Simulation summary

With r2SCAN+rVV10, we obtain for HfS2 in P-3m1 (1T polytype, in shear on (0001) along [1-100], other stresses relaxed) (remark: the indices depend on the axes' setting, which may be turned 180° about c from the usual one; on a k-mesh that may miss the band edges) a computed energy gap Eg at a shearing strain of 8.7% of 1.28 eV, a computed energy gap Eg at a shearing strain of 10.5% of 1.26 eV and a computed energy gap Eg at a shearing strain of 14% of 1.24 eV.

With HSE06 on r2SCAN geometries, we obtain for ZnO in P63mc (wurtzite structure, under a constant hydrostatic pressure of 4 GPa, in shear on (0001) along [1-100], other stresses relaxed, stress and strain counted from the hydrostatic state) (remark: on a coarse k-mesh that may miss the band edges) an energy gap Eg at the strain of maximum r2SCAN stress of 2.33 eV.

Calculations on CdS in F-43m (in tension along [111], other stresses relaxed) with HSE06 on r2SCAN geometries (remark: on a coarse k-mesh that may miss the band edges) yield an energy gap Eg at the strain of maximum r2SCAN stress of 1.29 eV.

Calculations on an ordered alloy with sulfur at a site fraction x = 1/16 on the germanium sublattice of Ge in Fd-3m (neutral Ge15S cell of symmetry F-43m, in shear on (111) along [11-2], other stresses relaxed) with r²SCAN (remark: on a k-mesh that may miss the band edges) yield a computed bandgap Eg under 17.5% shear deformation (lowest empty minus highest filled level, zero when the guest atom adds free electrons or holes) of 0.00 eV, a computed bandgap Eg under 21% shear deformation (lowest empty minus highest filled level, zero when the guest atom adds free electrons or holes) of 0.00 eV, a computed bandgap Eg under 24.5% shear deformation (lowest empty minus highest filled level, zero when the guest atom adds free electrons or holes) of 0.00 eV, a computed bandgap Eg under 26.2% shear deformation (lowest empty minus highest filled level, zero when the guest atom adds free electrons or holes) of 0.00 eV, a computed bandgap Eg under 28% shear deformation (lowest empty minus highest filled level, zero when the guest atom adds free electrons or holes) of 0.00 eV and a computed bandgap Eg under 29.8% shear deformation (lowest empty minus highest filled level, zero when the guest atom adds free electrons or holes) of 0.00 eV.

Calculations on an ordered alloy with tin at a site fraction x = 1/8 on the aluminum sublattice of AlN in P6_3mc (wurtzite structure, neutral Al7SnN8 cell of symmetry Cm, in tension along [0001], other stresses relaxed) with HSE06 on r2SCAN geometries (remark: the cell distorts with no load, and only one orientation of that was followed; on a coarse k-mesh that may miss the band edges) yield a bandgap between the highest occupied and lowest unoccupied states at the maximum of the r2SCAN stress–strain curve (zero if the guest species contributes free carriers) of 0.00 eV.

Calculations on an ordered alloy with Cd on 1 of 8 In sites in InP in F-43m (neutral In7CdP8 cell of symmetry F-43m, in shear on (111) along [11-2], other stresses relaxed) with HSE06 on r2SCAN geometries (remark: on a coarse k-mesh that may miss the band edges) yield a bandgap between the highest occupied and lowest unoccupied states at the maximum of the r2SCAN stress–strain curve (zero if the guest species contributes free carriers) of 0.00 eV.

With r²SCAN, we obtain for cleavage on the (110) plane of ScN in Fm-3m (cut between atomic planes 1.59 Å apart, with Sc and N outermost on both sides) (remark: on a k-mesh that may miss the band edges) a computed Eg (rigid opening δ = 0.15 Å) of 0.32 eV, a computed Eg (rigid opening δ = 0.3 Å) of 0.33 eV, a computed Eg (rigid opening δ = 0.45 Å) of 0.32 eV, a computed Eg (rigid opening δ = 0.6 Å) of 0.31 eV, a computed Eg (rigid opening δ = 0.8 Å) of 0.30 eV and a computed Eg (rigid opening δ = 1.05 Å) of 0.23 eV.

Calculations on Ga2O3 in R-3c (corundum-type structure, in shear on (0001) along [2-1-10], other stresses relaxed) with r²SCAN (remark: on a k-mesh that may miss the band edges) yield a computed energy gap Eg at a shearing strain of 14% of 3.20 eV, a computed energy gap Eg at a shearing strain of 15.1% of 3.14 eV, a computed energy gap Eg at a shearing strain of 15.8% of 3.11 eV, a computed energy gap Eg at a shearing strain of 16.2% of 3.08 eV, a computed energy gap Eg at a shearing strain of 16.6% of 3.04 eV and a computed energy gap Eg at a shearing strain of 17.5% of 2.80 eV.

Calculations on cleavage fracture on a (111) plane decorated with Ge_Si substitutional defects in Si in Fd-3m (7.8 Ge per nm² or 1 per primitive cell of the plane, neutral cell, cut between atomic planes 2.36 Å apart) with r²SCAN (remark: on a k-mesh that may miss the band edges) yield a computed Eg (rigid opening δ = 0.25 Å) of 0.73 eV, a computed Eg (rigid opening δ = 0.45 Å) of 0.70 eV, a computed Eg (rigid opening δ = 0.6 Å) of 0.67 eV, a computed Eg (rigid opening δ = 0.65 Å) of 0.65 eV, a computed Eg (rigid opening δ = 0.9 Å) of 0.51 eV and a computed Eg (rigid opening δ = 1.4 Å) of 0.20 eV.

Calculations on LiF in Fm-3m (in shear on (111) along [11-2], other stresses relaxed) with r²SCAN (remark: on a k-mesh that may miss the band edges; past the first instability in r2SCAN) yield a computed energy gap Eg at a shearing strain of 21% of 9.39 eV, a computed energy gap Eg at a shearing strain of 24.5% of 9.17 eV, a computed energy gap Eg at a shearing strain of 28% of 8.95 eV, a computed energy gap Eg at a shearing strain of 31.5% of 8.74 eV, a computed energy gap Eg at a shearing strain of 35% of 8.53 eV and a computed energy gap Eg at a shearing strain of 38.5% of 8.33 eV.

Calculations on an ordered alloy with aluminum at a site fraction x = 1/8 on the gallium sublattice of GaAs in F-43m (neutral Ga7AlAs8 cell of symmetry F-43m, in shear on (111) along [11-2], other stresses relaxed) with r²SCAN (remark: on a coarse k-mesh that may miss the band edges) yield a bandgap between the highest occupied and lowest unoccupied states at the maximum of the r2SCAN stress–strain curve (zero if the guest species contributes free carriers) of 0.00 eV.

Calculations on cleavage fracture on (100) planes in GeO2 in P4_2/mnm (rutile-type structure, cut between atomic planes 0.50 Å apart, with O outermost on both sides) with r²SCAN (remark: on a k-mesh that may miss the band edges) yield a computed Eg (rigid opening δ = 0.15 Å) of 2.32 eV, a computed Eg (rigid opening δ = 0.3 Å) of 2.26 eV, a computed Eg (rigid opening δ = 0.45 Å) of 2.24 eV, a computed Eg (rigid opening δ = 0.6 Å) of 2.24 eV, a computed Eg (rigid opening δ = 0.8 Å) of 2.24 eV and a computed Eg (rigid opening δ = 1.05 Å) of 2.24 eV.

Calculations on cleavage fracture on (10-10) planes in SiC in P6_3mc (6H polytype, a cut that shares one atomic plane's atoms between the two sides, with Si and C outermost on both sides) with r²SCAN (remark: this cut was chosen for its relaxed work, and a flat one may break fewer bonds; on a k-mesh that may miss the band edges) yield a computed Eg (rigid opening δ = 1.05 Å) of 0.86 eV, a computed Eg (rigid opening δ = 1.4 Å) of 0.34 eV, a computed Eg (rigid opening δ = 1.9 Å) of 0.23 eV, a computed Eg (rigid opening δ = 2.6 Å) of 0.09 eV and a computed Eg (rigid opening δ = 3.6 Å) of 0.24 eV.

Calculations on BP in F-43m (in tension along [100], other stresses relaxed) with HSE06 on r2SCAN geometries (remark: past the first instability in r2SCAN; on a coarse k-mesh that may miss the band edges) yield an energy gap Eg at the strain of maximum r2SCAN stress of 0.00 eV.